Simulation summary

rev-vdW-DF2 predicts that Al(C2H5)2F* dissociation to Al(C2H5)2* + F* on the (110) face of Al-terminated D0₂₃ (ZrAl3-type) ZrAl3 (remark: a reactant or product has no intact minimum) has an Al-F bond length in the transition state (breaking bond) of 3.25 Å, a TS imaginary mode frequency with a frozen slab (absolute value) of 81 1/cm, a net atomic Bader charges summed over the adsorbate in the transition state of -1.42 e and a zero-point energy correction to the forward activation energy of -0.02 eV.